DFT results

| Compound | Space group | System | Functional | Remark | Result |
|---|---|---|---|---|---|
| Mg₄S₂SeTe | P3m1 | - | GGA-PBE | - | lowest optical phonon frequency at Γ (imaginary shown as negative) 37.00 cm-1; ⟨ε_∞⟩ 4.664; n_avg (long-wavelength limit, mean over directions) 2.160 |
| zincochromite (zinc chromite) | - | +1.2% biaxial strain parallel to (001) | MACE-MPA-0 (machine-learned potential) | not the ground state | lowest optical phonon frequency at Γ (imaginary shown as negative) 150.2 cm-1 |
| Cu3VSe4 | P-43m | - | GGA-PBEsol | - | lowest optical phonon frequency at Γ (imaginary shown as negative) 73.35 cm-1 |
| zirconium(IV) oxide | P4₂/nmc | - | GGA-PBE | - | lowest optical phonon frequency at Γ (imaginary shown as negative) 73.34 cm-1 |
| InGaPAs | P3m1 | - | GFN1-xTB (tight binding) | - | lowest optical phonon frequency at Γ (imaginary shown as negative) 38.81 cm-1 |
| Al₄P₂NSb | Pmm2 | - | GGA-PBE | - | lowest optical phonon frequency at Γ (imaginary shown as negative) 76.26 cm-1 |
| marcasite-type iron diphosphide | - | +3% biaxial strain parallel to (001) | MACE-MPA-0 (machine-learned potential) | - | lowest optical phonon frequency at Γ (imaginary shown as negative) 192.8 cm-1 |
| Ga2AsSb | P3m1 | - | GGA-PBEsol | - | lowest optical phonon frequency at Γ (imaginary shown as negative) 40.03 cm-1 |
| W₃MoS₁₂ | P4/mmm | - | PET-MAD-S 1.6 (machine-learned potential) | - | lowest optical phonon frequency at Γ (imaginary shown as negative) -56.75 cm-1 |
| anti-CdCl2-type Cs2O | R-3m | - | DFT-LDA | - | lowest optical phonon frequency at Γ (imaginary shown as negative) 54.31 cm-1 |
| SrBaTi₂O₆ | P4/mmm | - | CHGNet 0.3.0 (machine-learned potential) | - | lowest optical phonon frequency at Γ (imaginary shown as negative) -190.2 cm-1 |
| InGa2AsBi2 | Cm | - | PET-OMAD-S (machine-learned potential) | - | lowest optical phonon frequency at Γ (imaginary shown as negative) 29.80 cm-1 |
| MgGaB₂C₂ | Pmm2 | - | PET-OMat-S (machine-learned potential) | - | lowest optical phonon frequency at Γ (imaginary shown as negative) 40.56 cm-1 |
| MgCd2ZnO4 | Amm2 | - | MACE-MPA-0 (machine-learned potential) | - | lowest optical phonon frequency at Γ (imaginary shown as negative) 54.22 cm-1 |
| Ca2CdZnO4 | P4/mmm | - | SevenNet-l3i5 (machine-learned potential) | - | lowest optical phonon frequency at Γ (imaginary shown as negative) -180.0 cm-1 |
| A15 vanadium-gallium | - | pressure: 16 GPa | GGA-PBEsol | - | lowest optical phonon frequency at Γ (imaginary shown as negative) 116.2 cm-1 |
| Cd₄Te₃Se | P4̄3m | +3% biaxial strain parallel to (111) | DFT-LDA | - | lowest optical phonon frequency at Γ (imaginary shown as negative) 39.39 cm-1 |
| ReO3-type tungstia | - | uniaxial strain ∥ [111]: -2.4% | GGA-PBEsol | - | lowest optical phonon frequency at Γ (imaginary shown as negative) -263.6 cm-1 |
| CuFe5Se6 | P-3m1 | - | SevenNet-l3i5 (machine-learned potential) | - | lowest optical phonon frequency at Γ (imaginary shown as negative) 30.24 cm-1 |
| magnesium metastannate | R32 | - | rigid-ion Morse (force field) | - | lowest optical phonon frequency at Γ (imaginary shown as negative) 182.1 cm-1 |
| In₃GaP₄ | P4̄3m | - | PET-OMAD-S (machine-learned potential) | - | lowest optical phonon frequency at Γ (imaginary shown as negative) 64.07 cm-1 |
| elemental silicon-XII | - | +0.5% biaxial strain parallel to (0001) | spline MEAM (force field) | doubtful: this method may have relaxed the cell to another structure than the given one | lowest optical phonon frequency at Γ (imaginary shown as negative) 119.7 cm-1 |
| Y₂ScAlO₆ | P6̄m2 | under biaxial strain of +1% in the (0001) plane, other dimensions fixed | GGA-PBEsol | - | lowest optical phonon frequency at Γ (imaginary shown as negative) 101.2 cm-1 |
| 3R-tantalum disulphide | - | - | rev-vdW-DF2 | - | lowest optical phonon frequency at Γ (imaginary shown as negative) 226.0 cm-1 |
| TlAlTe₂ | I4/mcm | - | DFT-LDA | - | lowest optical phonon frequency at Γ (imaginary shown as negative) 17.89 cm-1 |
| 1T-nickel ditelluride | - | +0.75% biaxial strain parallel to (101̄0) | DFT-LDA | - | lowest optical phonon frequency at Γ (imaginary shown as negative) 85.28 cm-1 |
| InGaAsSb | P222₁ | - | GGA-PBE | - | lowest optical phonon frequency at Γ (imaginary shown as negative) 43.23 cm-1 |
| Ba₂PCl | R3̄m | - | GGA-PBE | - | lowest optical phonon frequency at Γ (imaginary shown as negative) 70.73 cm-1 |
| Cs₆NiCdO₂ | P6̄m2 | - | MACE-MPA-0 (machine-learned potential) | - | lowest optical phonon frequency at Γ (imaginary shown as negative) -26.57 cm-1 |
| ZrTa₂ | Fmmm | - | PET-OMAD-S (machine-learned potential) | - | lowest optical phonon frequency at Γ (imaginary shown as negative) 46.79 cm-1 |
| Ca₂CuO₂Br₂ | - | atomically thin sheet, under an in-plane biaxial strain of +1.6% | r2SCAN meta-GGA | - | lowest optical phonon frequency at Γ (imaginary shown as negative) 54.45 cm-1 |
| tantalum(IV) selenide | P6₃/mmc | in the TaS₂ lattice | DFT-LDA | - | lowest optical phonon frequency at Γ (imaginary shown as negative) 56.71 cm-1 |